Computed values

Q: What does r2SCAN+rVV10 give for SrTiO3 (perovskite, 4 f.u. cell, 1 Hf in place of Ti) ((111) film biaxially strained by 0%, P1 structure, pseudo-cubic cell with a ≤ b ≤ c) (remark: not checked against measurements; for one orientation of the dopants; omits the quantum motion that keeps real SrTiO3 non-polar; includes local shifts around the defects)?
A: The average polar displacement of Ti along a is 0.037 Å, the average Ti polar off-centering along b is 0.035 Å and the mean polar displacement Δ_Ti along c is 0.076 Å.

Q: What does r2SCAN meta-GGA give for Mg at the Σ9 (221)[1-10] symmetric tilt grain boundary in bcc Mo (substituting for Mo 0.8 Å from the boundary plane, one solute atom per 0.89 nm²) (remark: this method missed its lab check)?
A: The segregation energy from substitutional solution in bulk molybdenum (negative when the solute is bound) is -0.12 eV.

Q: What does r2SCAN-D4//ωB97X-D3(BJ) give for gaseous 1,3,5-C6H3F3 (name: 1,3,5-trifluorobenzene) (remark: not checked against measurements; the ion is at best metastable)?
A: The vertical detachment energy (VDE) of the anion is 0.56 eV.

Q: What does LAK on r2SCAN geometries give for an In atom (bonded to 5 O and 1 H; to 6 O without the defect; 2.21 Å from the defect) at an O vacancy holding two H (charge +2; as one H on metal and a hydroxyl; the missing O was bonded to 1 In and 2 Ga; nearest metals Ga at 1.9 Å, Ga at 2.1 Å, In at 2.3 Å, Zn at 2.9 Å and Zn at 3.1 Å) in glassy InGaZnO4 (remark: such values missed their lab check, which had only other elements; a learned potential made the glass; includes a lasting rearrangement of the glass; the sign means little, as η is near 1)?
A: The quadrupole coupling constant C_Q of ¹¹⁵In is -224 MHz.

Task: estimate the LAK on r2SCAN geometries result for an In atom (bonded to 5 O; 3.64 Å from the defect) at interstitial H (charge +1; as a hydroxyl; nearest metals Zn at 2.4 Å, Zn at 2.5 Å, In at 2.6 Å, Zn at 2.7 Å and Zn at 3.0 Å) in amorphous 1:3:2 indium-gallium-zinc oxide (remark: such values missed their lab check, which had only other elements; a learned potential made the glass).
Answer: quadrupole coupling constant C_Q of ¹¹⁵In -250 MHz

Task: estimate the r2SCAN+rVV10 result for one Ar atom in amorphous hydrogenated silicon carbonitride (a-SiCN:H) containing 39 at.% hydrogen (Si36N22C28H54 model) (at the transition state in the bottleneck of one simulation cell, centered 2.02 Å from the nearest atom of the unperturbed glass, shortest contact Ar···H 2.22 Å) (remark: the glass is a bond-switching model).
Answer: QTAIM charge of Ar -0.02 e, maximum host-atom displacement 0.51 Å and deformation energy of the glass 0.25 eV

Q: What does ωB97M-V//ωB97X-D3(BJ) give for the gas-phase dissociative ionization e⁻ + Ti(OMe)2 → Ti(OMe)⁺ + OCH3 + 2 e⁻ (remark: not checked against measurements; unsure, as CCSD(T) disagrees)?
A: The thermodynamic energy threshold E_thr at 0 K is 10.92 eV.

Q: What does HSE06 + transition-state theory with r2SCAN prefactors give for an O vacancy in amorphous In-Ga-Zn oxide (In:Ga:Zn = 1:2:1) (171-atom sample no. 4) (remark: a learned potential made the glass; not checked against measurements; corrected for the glass's own relaxation)?
A: The activation energy of the defect's diffusivity at charge +2, 100 to 400 °C is 1.90 eV and the log10 D0 (cm²/s), q = +2, 100–400 °C is -1.5.

Q: What does HSE06 hybrid DFT give for a pair made of a substitutional nitrogen dopant and a carbon self-interstitial in C (Fd-3m, cubic) (most stable geometry for each charge state)?
A: The (+/0) thermodynamic transition level above the valence band edge is 0.71 eV, the pressure coefficient of ε(+1/0) − EV is 0 meV/GPa and the pressure derivative of the (+1/0) level depth below the conduction-band minimum is 5 meV/GPa.

Q: What does r2SCAN+rVV10 give for polar o-Hf0.5Zr0.5O2 with 6.25% of the cations replaced by Ge (-1% biaxially strained (001) film, disorder represented by a single Hf15Zr15Ge2O64 SQS, concerted polarization flip, polar and spacer layers exchanging roles) (remark: not checked against measurements)?
A: The ferroelectric switching barrier is 36.5 meV per formula unit, the energy difference between the reversed and initial states at fixed dopant positions is 0.3 meV per formula unit and the Psp (half the switching charge along c) is 48.2 μC/cm².

Q: What does LAK on r2SCAN geometries give for a Ga atom (bonded to 4 O at 1.81 to 1.90 Å) in amorphous In-Ga-Zn oxide (In:Ga:Zn = 1:1:2) (defect-free, quenched sample 6) (remark: such values missed their lab check; a learned potential made the glass)?
A: The ⁷¹Ga C_Q is -12.8 MHz.

Task: estimate the scalar-relativistic CCSD(T) result for a free pair of neutral chlorine and platinum atoms (lowest electronic state found, relative to the separated-atom limit) (remark: not checked against measurements; lacks spin-orbit coupling, which matters here).
Answer: interaction energy ΔE_int at 1 Å 133.4 eV, interaction energy ΔE_int at 1.1 Å 81.94 eV, interaction energy ΔE_int at 1.2 Å 50.33 eV, interaction energy ΔE_int at 1.3 Å 30.39 eV, interaction energy ΔE_int at 1.4 Å 17.57 eV and interaction energy ΔE_int at 1.5 Å 9.298 eV